Q: What does transition-state theory on r²SCAN+rVV10 give for the reaction Mo(CO)6 → Mo(CO)5* + CO at a full inhibitor layer of hexafluoroacetylacetone (enol) (bound by Hhfac + OH* → C5HO2F6* + H2O; 2.7 per nm²) on amorphous Al$_2$O$_3$ with 7.2 OH per 100 Å² of surface (surface cell area 1.11 nm², p = 10 Pa) (remark: not checked against measurements; from a constrained structure, not a true saddle; one patch of a glass that a learned potential made; the final products' energy is unknown; the slab has a lower form; with estimated vibrations)?
A: The log10 of the net rate per site in s⁻¹, ignoring competing reactions (150 °C) is -77.6, the log10 of the net rate per site in s⁻¹, ignoring competing reactions (250 °C) is -62.8 and the log10 of the net rate per site in s⁻¹, ignoring competing reactions (350 °C) is -52.8.

Q: What does transition-state theory on r²SCAN+rVV10 give for the reaction [C4H12NSi]* + Mo(NMe2)4 → NMe2* + [C4H12NSi]Mo(NMe2)3* (Mo(NMe2)4 = tetrakis(dimethylamido)molybdenum) at a full inhibitor layer of bis(dimethylamino)dimethylsilane (bound by SiMe2(NMe2)2 → SiC4H12N* + C2H6N*; 1.3 per nm²) on clean W(110) surface (surface cell area 1.48 nm², p = 10 Pa) (remark: not checked against measurements; from a constrained structure, not a true saddle; the final products' energy is unknown; with estimated vibrations)?
A: The log10 of the net rate per site in s⁻¹, ignoring competing reactions (150 °C) is -43.4, the log10 of the net rate per site in s⁻¹, ignoring competing reactions (250 °C) is -36.3 and the log10 of the net rate per site in s⁻¹, ignoring competing reactions (350 °C) is -31.4.

Task: estimate the transition-state theory on ωB97M-V//r²SCAN+rVV10 result for the reaction [C11H19O2]* + Hf(NMe2)4 → NMe2* + [C11H19O2]Hf(NMe2)3 (Hf(NMe2)4 = tetrakis(dimethylamido)hafnium) at a full inhibitor layer of 2,2,6,6-tetramethyl-3,5-heptanedione (enol) (bound by Hthd + NH2* → C11H19O2* + NH3; 1.7 per nm²) on amorphous Si$_3$N$_4$ with 4.3 NH$_2$ and 4.3 NH per 100 Å² of surface (surface cell area 1.16 nm², p = 10 Pa) (remark: not checked against measurements; from a constrained structure, not a true saddle; its edge-sharing tetrahedra may be unusually reactive; one patch of a glass that a learned potential made; the final products' energy is unknown; the slab has a lower form; with estimated vibrations).
Answer: log10 of the net rate per site in s⁻¹, ignoring competing reactions (150 °C) -80.4, log10 of the net rate per site in s⁻¹, ignoring competing reactions (250 °C) -66.3 and log10 of the net rate per site in s⁻¹, ignoring competing reactions (350 °C) -56.7

Task: estimate the transition-state theory on rev-vdW-DF2//r²SCAN+rVV10 result for the reaction O-H* + MoCl5 → O-MoCl4* + HCl at a full inhibitor layer of butylphosphonic acid (bound by BuPO3H2 + OH* → PC4H10O3* + H2O; 0.7 per nm²) on methylated amorphous SiO2 (a model of SiOCH), with 2.8 Si-CH3 and 1.4 OH per nm² (1.45 nm² cell, gas at 10 Pa) (remark: not checked against measurements; one patch of a glass that a learned potential made; the slab may have a lower form; with estimated vibrations).
Answer: log10 of the net rate per site in s⁻¹, ignoring competing reactions (250 °C) -15.9, log10 of the net rate per site in s⁻¹, ignoring competing reactions (400 °C) -12.6 and log10 of the net rate per site in s⁻¹, ignoring competing reactions (550 °C) -10.4

Task: estimate the transition-state theory on r²SCAN+rVV10 result for the reaction [C5H7O2]* + Ru(tmm)(CO)3 → [C5H7O2]Ru(tmm)(CO)2* + CO (Ru(tmm)(CO)3 = tricarbonyl(trimethylenemethane)ruthenium) at a full inhibitor layer of acetylacetone (enol) (bound by Hacac + OH* → C5H7O2* + H2O; 2.0 per nm²), less one molecule per cell, on amorphous TiO$_2$ with 4.1 OH per 100 Å² of surface (surface cell area 1.46 nm², p = 10 Pa) (remark: not checked against measurements; an unconfirmed saddle; one patch of a glass that a learned potential made; with estimated vibrations).
Answer: log10 of the net rate per site in s⁻¹, ignoring competing reactions (150 °C) -17.0, log10 of the net rate per site in s⁻¹, ignoring competing reactions (250 °C) -13.9 and log10 of the net rate per site in s⁻¹, ignoring competing reactions (350 °C) -11.8

Task: estimate the transition-state theory on rev-vdW-DF2//r²SCAN+rVV10 result for the reaction HfI4 → HfI3* + I* at a full inhibitor layer of acetic acid (bound by AcOH → C2H3O2* + ½ H2; 6.7 per nm²), less one molecule per cell, on clean Cu(111) surface (surface cell area 1.48 nm², p = 10 Pa) (remark: not checked against measurements; from a constrained structure, not a true saddle; the inhibitors move aside, over an unknown barrier; the top may be a constrained point on the way into the layer; with estimated vibrations).
Answer: log10 of the net rate per site in s⁻¹, ignoring competing reactions (150 °C) -4.2, log10 of the net rate per site in s⁻¹, ignoring competing reactions (250 °C) -3.4 and log10 of the net rate per site in s⁻¹, ignoring competing reactions (350 °C) -2.8

Task: estimate the transition-state theory on r²SCAN+rVV10 result for the reaction [C2H5O]* + Mo(cht)(CO)3 → [C2H5O]Mo(cht)(CO)2* + CO (Mo(cht)(CO)3 = tricarbonyl(cycloheptatriene)molybdenum) at a full inhibitor layer of ethanol (bound by EtOH → C2H5O* + ½ H2; 5.9 per nm²) on clean Mo(110) surface (surface cell area 1.54 nm², p = 10 Pa) (remark: not checked against measurements; a spectator ligand has slipped on or left its metal; from a constrained structure, not a true saddle; the constraint may raise the top; with estimated vibrations).
Answer: log10 of the net rate per site in s⁻¹, ignoring competing reactions (150 °C) -22.4, log10 of the net rate per site in s⁻¹, ignoring competing reactions (250 °C) -18.9 and log10 of the net rate per site in s⁻¹, ignoring competing reactions (350 °C) -16.6

Task: estimate the transition-state theory on r²SCAN+rVV10 result for the reaction RuCp2 → C10H9Ru* + H* (by C-H scission, with the H going to the surface's N; RuCp2 = bis(cyclopentadienyl)ruthenium) at a full inhibitor layer of pyridine (bound by pyridine → C5H4N* + ½ H2; 4.5 per nm²) on bare TiN(100) (1.78 nm² cell, gas at 10 Pa) (remark: not checked against measurements; from a constrained structure, not a true saddle; the final products' energy is unknown; with estimated vibrations).
Answer: log10 of the net rate per site in s⁻¹, ignoring competing reactions (150 °C) -39.1, log10 of the net rate per site in s⁻¹, ignoring competing reactions (250 °C) -31.6 and log10 of the net rate per site in s⁻¹, ignoring competing reactions (350 °C) -26.4

Q: What does transition-state theory on HSE06-D3(BJ)//r²SCAN+rVV10 give for the reaction MoCl5 → MoCl4* + Cl* at a full inhibitor layer of acetylacetone (enol) (bound by Hacac + OH* → C5H7O2* + H2O; 2.8 per nm²) on wurtzite-type CoO(0001) surface with a bridging OH coverage of 5.7 nm⁻² (model of the native oxide of Co) (surface cell area 1.40 nm², p = 10 Pa) (remark: not checked against measurements; a higher saddle may lie on the way; from a constrained structure, not a true saddle; its electronic state is in doubt; other bonds change too; the product can fall back, so it assumes a further step that takes 1 s; with estimated vibrations)?
A: The log10 of the net rate per site in s⁻¹, ignoring competing reactions (250 °C) is -11.8, the log10 of the net rate per site in s⁻¹, ignoring competing reactions (400 °C) is -9.1 and the log10 of the net rate per site in s⁻¹, ignoring competing reactions (550 °C) is -7.3.

Task: estimate the transition-state theory on r²SCAN+rVV10 result for the reaction [C5H6O2]H* + HfCp(NMe2)3 → [C5H6O2]Hf(C5H5)(NMe2)2* + HNMe2 (HfCp(NMe2)3 = (cyclopentadienyl)tris(dimethylamido)hafnium) at a full inhibitor layer of acetylacetone (enol) (bound by Hacac → C5H7O2* + ½ H2; 2.5 per nm²) on bare Ru(0001) (1.57 nm² cell, gas at 10 Pa) (remark: not checked against measurements; with estimated vibrations).
Answer: log10 of the net rate per site in s⁻¹, ignoring competing reactions (150 °C) -2.0, log10 of the net rate per site in s⁻¹, ignoring competing reactions (250 °C) -3.0 and log10 of the net rate per site in s⁻¹, ignoring competing reactions (350 °C) -3.6

Task: estimate the transition-state theory on rev-vdW-DF2//r²SCAN+rVV10 result for the reaction OH* + PhSH → SPh* + H2O (PhSH = benzenethiol) on amorphous HfO$_2$ with 6.7 OH per 100 Å² of surface (surface cell area 1.19 nm², p = 10 Pa) (remark: this method missed its lab check on sticking probabilities; an approximate top, which may be no true saddle; one patch of a glass that a learned potential made; the product can fall back, so it assumes a further step that takes 1 s; with estimated vibrations).
Answer: log10 of the net rate per site in s⁻¹, ignoring competing reactions (150 °C) -5.8, log10 of the net rate per site in s⁻¹, ignoring competing reactions (250 °C) -6.0, log10 of the net rate per site in s⁻¹, ignoring competing reactions (350 °C) -4.6 and log10 of the net rate per site in s⁻¹, ignoring competing reactions (450 °C) -3.6

Task: estimate the transition-state theory on r²SCAN+rVV10 result for the reaction Cl* + SiMe3(NMe2) → NMe2* + SiMe3Cl (SiMe3(NMe2) = (dimethylamino)trimethylsilane) on Cl-terminated Si(100)-(2×1), one Cl per surface dimer atom (surface cell area 1.18 nm², p = 10 Pa) (remark: this method missed its lab check on sticking probabilities; a higher saddle may lie on the way).
Answer: log10 of the net rate per site in s⁻¹, ignoring competing reactions (150 °C) -22.1, log10 of the net rate per site in s⁻¹, ignoring competing reactions (250 °C) -18.7, log10 of the net rate per site in s⁻¹, ignoring competing reactions (350 °C) -16.3 and log10 of the net rate per site in s⁻¹, ignoring competing reactions (450 °C) -14.6

Task: estimate the transition-state theory on rev-vdW-DF2//r²SCAN+rVV10 result for the reaction MoO2(acac)2 → MoO2(acac)* + acac* (MoO2(acac)2 = bis(acetylacetonato)dioxomolybdenum) on amorphous WO3 with 4.1 OH per nm² (a model of tungsten's native oxide) (1.46 nm² cell, gas at 10 Pa) (remark: this method missed its lab check on sticking probabilities; from a constrained structure, not a true saddle; one patch of a glass that a learned potential made; with estimated vibrations).
Answer: log10 of the net rate per site in s⁻¹, ignoring competing reactions (150 °C) -10.5, log10 of the net rate per site in s⁻¹, ignoring competing reactions (250 °C) -9.4, log10 of the net rate per site in s⁻¹, ignoring competing reactions (350 °C) -8.6 and log10 of the net rate per site in s⁻¹, ignoring competing reactions (450 °C) -8.0

Q: What does transition-state theory on HSE06-D3(BJ)//r²SCAN+rVV10 give for the reaction Cl* + SiH2Cl2 → H* + SiHCl3 on Si$_{0.5}$Ge$_{0.5}$(100)-2×1 surface with one chlorine atom bonded to each end of every dimer (surface cell area 1.22 nm², p = 10 Pa) (remark: r2SCAN+rVV10 missed its lab check on sticking probabilities; one random arrangement of the alloy)?
A: The log10 of the net rate per site in s⁻¹, ignoring competing reactions (150 °C) is -12.8, the log10 of the net rate per site in s⁻¹, ignoring competing reactions (250 °C) is -10.3, the log10 of the net rate per site in s⁻¹, ignoring competing reactions (350 °C) is -8.7 and the log10 of the net rate per site in s⁻¹, ignoring competing reactions (450 °C) is -7.4.

Task: estimate the transition-state theory on r²SCAN+rVV10 result for the reaction MoCl5 → MoCl4* + Cl* at a full inhibitor layer of butanal (bound by butanal → C4H7O* + H*; 3.8 per nm²), less one molecule per cell, on bare TiSi$_2$ (C54) (001) (surface cell area 1.57 nm², p = 10 Pa) (remark: not checked against measurements; an unconfirmed saddle; other bonds change too; the inhibitors move aside, over an unknown barrier; the slab has a lower form; with estimated vibrations).
Answer: log10 of the net rate per site in s⁻¹, ignoring competing reactions (250 °C) 4.1, log10 of the net rate per site in s⁻¹, ignoring competing reactions (400 °C) 4.1 and log10 of the net rate per site in s⁻¹, ignoring competing reactions (550 °C) 4.0

Task: estimate the transition-state theory on HSE06-D3(BJ)//r²SCAN+rVV10 result for the reaction O-[C4H12NSi]* + MoCl5 → O-MoCl4* + [C4H12NSi]Cl at a full inhibitor layer of bis(dimethylamino)dimethylsilane (bound by SiMe2(NMe2)2 + H* → SiC4H12N* + C2H7N; 1.4 per nm²), less one molecule per cell, on Cu$_2$O(100) with a bridging OH density of 5.6 nm⁻², as a model of the native oxide on Cu (surface cell area 1.43 nm², p = 10 Pa) (remark: not checked against measurements; its electronic state is in doubt; with estimated vibrations).
Answer: log10 of the net rate per site in s⁻¹, ignoring competing reactions (250 °C) -17.3, log10 of the net rate per site in s⁻¹, ignoring competing reactions (400 °C) -10.5 and log10 of the net rate per site in s⁻¹, ignoring competing reactions (550 °C) -6.1